Computed values

Compound, Space group, Theory, Result
C₁₄H₁₀N₂O₄PtS₄, #2, r2SCAN+rVV10, stiffness coefficient c24 4.4 GPa; stiffness coefficient c25 -4.3 GPa; stiffness coefficient c26 0.0 GPa; stiffness coefficient c34 23.7 GPa; stiffness coefficient c35 -38.3 GPa; stiffness coefficient c36 -16.5 GPa
C7H5NdO7S, P-1, r2SCAN+rVV10, stiffness coefficient c11 54.7 GPa; stiffness coefficient c12 30.8 GPa; stiffness coefficient c13 55.7 GPa; stiffness coefficient c22 44.8 GPa; stiffness coefficient c23 31.4 GPa; stiffness coefficient c33 173 GPa
Ni2FeGeO6, P1, r2SCAN+U, stiffness coefficient c44 91.0 GPa; stiffness coefficient c55 82.9 GPa; stiffness coefficient c66 107 GPa; stiffness coefficient c14 -2.2 GPa; stiffness coefficient c15 6.7 GPa; stiffness coefficient c16 8.1 GPa
NiSi₃Y, #65, r²SCAN, stiffness coefficient c44 90.5 GPa; stiffness coefficient c55 79.5 GPa; stiffness coefficient c66 103 GPa
MoPtRh₆, #123, r²SCAN, stiffness coefficient c11 430 GPa; stiffness coefficient c12 217 GPa; stiffness coefficient c13 202 GPa; stiffness coefficient c33 440 GPa; stiffness coefficient c44 169 GPa; stiffness coefficient c66 201 GPa
C₁₈H₁₂ClCu₂N₄O₂, #40, r2SCAN+rVV10, stiffness coefficient c11 122 GPa; stiffness coefficient c12 10.8 GPa; stiffness coefficient c13 20.8 GPa; stiffness coefficient c22 15.7 GPa; stiffness coefficient c23 10.0 GPa; stiffness coefficient c33 35.1 GPa
C₆H₁₅NO₂, #2, r2SCAN+rVV10, stiffness coefficient c24 0.5 GPa; stiffness coefficient c25 0.0 GPa; stiffness coefficient c26 -0.6 GPa; stiffness coefficient c34 3.5 GPa; stiffness coefficient c35 -1.4 GPa; stiffness coefficient c36 -1.2 GPa
B₄PuRu, #55, r²SCAN, stiffness coefficient c44 190 GPa; stiffness coefficient c55 206 GPa; stiffness coefficient c66 214 GPa
AsGeSe₂Y₄, #10, r²SCAN, stiffness coefficient c44 63.8 GPa; stiffness coefficient c55 63.5 GPa; stiffness coefficient c66 52.8 GPa; stiffness coefficient c15 -17.0 GPa; stiffness coefficient c25 16.9 GPa; stiffness coefficient c35 0.0 GPa
Cu₄LaSr, #47, r²SCAN, stiffness coefficient c44 16.1 GPa; stiffness coefficient c55 18.6 GPa; stiffness coefficient c66 17.2 GPa
Sc3Ta2C4, C2/m, r²SCAN, stiffness coefficient c44 137 GPa; stiffness coefficient c55 119 GPa; stiffness coefficient c66 114 GPa; stiffness coefficient c15 33.2 GPa; stiffness coefficient c25 9.0 GPa; stiffness coefficient c35 41.6 GPa
CaPt₂SrZn, #44, r²SCAN, stiffness coefficient c44 26.1 GPa; stiffness coefficient c55 27.9 GPa; stiffness coefficient c66 44.2 GPa